DFT results

* 4H-SiC, interstitial oxygen atom, 4H, q = -2: r²SCAN interatomic distance r between O and its 4th–6th closest C atoms 2.32 Å, O–C stretching force constant for the 4th to 6th nearest C atoms 8.4 eV/Å²